Within r2SCAN+rVV10, RbTmSiSe4 (P21/m) is found to have a nearest neighbours (Si–Se) of 2.24 Å, a nearest neighbours (Tm–Se) of 2.81 Å and a nearest neighbours (Rb–Se) of 3.31 Å.

(NH4)4Rh(NO3)Cl6 (R32) was studied in r2SCAN+rVV10, where its nearest neighbours (N–H) equals 1.03 Å, its nearest neighbours (O–N) equals 1.25 Å and its nearest neighbours (Rh–Cl) equals 2.36 Å.

Ca6AgZn5 (Cmmm) was studied in r²SCAN, where its nearest neighbours (Ca–Zn) equals 3.13 Å and its nearest neighbours (Ca–Ag) equals 3.17 Å.

Within r²SCAN, Ca2MnIr2 (Immm) is found to have a nearest neighbours (Ir–Ir) of 2.55 Å, a nearest neighbours (Mn–Ir) of 2.56 Å and a nearest neighbours (Ca–Ir) of 3.06 Å.

Within r²SCAN, NbCoRh (Ima2) is found to have a nearest neighbours (Co–Co) of 2.36 Å, a nearest neighbours (Nb–Co) of 2.54 Å and a nearest neighbours (Co–Rh) of 2.57 Å.

Within r2SCAN+U+rVV10, RbCrVI6 (P312) is found to have a nearest neighbours (Cr–I) of 2.76 Å, a nearest neighbours (V–I) of 2.84 Å and a nearest neighbours (Rb–I) of 3.58 Å.

Within r²SCAN, Hf2Ni9As (P4/mmm) is found to have a nearest neighbours (Ni–As) of 2.50 Å, a nearest neighbours (Ni–Ni) of 2.50 Å and a nearest neighbours (Hf–Ni) of 2.59 Å.

Within r²SCAN, Y8SiAs4S3 (R-3m) is found to have a nearest neighbours (Y–Si) of 2.84 Å, a nearest neighbours (Y–As) of 2.85 Å and a nearest neighbours (Y–S) of 2.87 Å.

Within r2SCAN+rVV10, zinc gallium telluride (I-42m) is found to have a nearest neighbours (Ga–Te) of 2.64 Å and a nearest neighbours (Zn–Te) of 2.64 Å.

Within r2SCAN+U, BaNiAtO6 (C2) is found to have a nearest neighbours (Ni–O) of 1.87 Å, a nearest neighbours (At–O) of 1.97 Å and a nearest neighbours (Ba–O) of 2.68 Å.

Within r²SCAN, Sr2AuAl7 (P-4m2) is found to have a nearest neighbours (Al–Al) of 2.63 Å, a nearest neighbours (Au–Al) of 2.63 Å and a nearest neighbours (Sr–Al) of 3.36 Å.

Within r2SCAN+rVV10, C4H16B10 (C2/c) is found to have a nearest neighbours (C–H) of 1.08 Å, a nearest neighbours (H–B) of 1.19 Å and a nearest neighbours (C–B) of 1.57 Å.

La2Y3In4 (P21/c) was studied in r²SCAN, where its nearest neighbours (In–In) equals 2.94 Å, its nearest neighbours (Y–In) equals 3.13 Å and its nearest neighbours (La–In) equals 3.33 Å.

Rb2Tl2Te2Se (C2/m) was studied in r2SCAN+rVV10, where its nearest neighbours (Tl–Se) equals 2.74 Å, its nearest neighbours (Tl–Te) equals 3.05 Å and its nearest neighbours (Rb–Se) equals 3.40 Å.

Within r2SCAN+rVV10, KAgUS3 (P21/m) is found to have a nearest neighbours (Ag–S) of 2.51 Å, a nearest neighbours (U–S) of 2.66 Å and a nearest neighbours (K–S) of 3.25 Å.

Within r²SCAN, MnCu4Zn15 (P4/mmm) is found to have a nearest neighbours (Cu–Zn) of 2.62 Å, a nearest neighbours (Zn–Zn) of 2.63 Å and a nearest neighbours (Mn–Zn) of 2.67 Å.

NiCu8Zn3 (Pm) was studied in r²SCAN, where its nearest neighbours (Ni–Zn) equals 2.48 Å, its nearest neighbours (Cu–Cu) equals 2.51 Å and its nearest neighbours (Cu–Zn) equals 2.53 Å.

Within r2SCAN+rVV10, K4ZnP2S8 (P-1) is found to have a nearest neighbours (P–S) of 2.02 Å, a nearest neighbours (Zn–S) of 2.35 Å and a nearest neighbours (K–S) of 3.07 Å.

PrPdIn (P-62m) was studied in r²SCAN, where its nearest neighbours (Pd–In) equals 2.80 Å and its nearest neighbours (Pr–Pd) equals 3.10 Å.

Within r²SCAN, Ag2ScZr2S6 (P-31m) is found to have a nearest neighbours (Sc–S) of 2.58 Å, a nearest neighbours (Zr–S) of 2.59 Å and a nearest neighbours (Ag–S) of 2.76 Å.

ZnNiTe3O8 (C2) was studied in r2SCAN+U, where its nearest neighbours (Te–O) equals 1.88 Å, its nearest neighbours (Zn–O) equals 2.00 Å and its nearest neighbours (Ni–O) equals 2.02 Å.

Within r²SCAN, La2Pd2GeP (P-6m2) is found to have a nearest neighbours (Pd–Ge) of 2.49 Å, a nearest neighbours (Pd–P) of 2.49 Å and a nearest neighbours (La–Pd) of 3.20 Å.

Within r²SCAN, BaSr3Cu (Pm-3m) is found to have a nearest neighbours (Sr–Cu) of 3.11 Å and a nearest neighbours (Ba–Sr) of 4.39 Å.

HoPd2Ge (Pnma) was studied in r²SCAN, where its nearest neighbours (Pd–Ge) equals 2.51 Å and its nearest neighbours (Ho–Ge) equals 2.97 Å.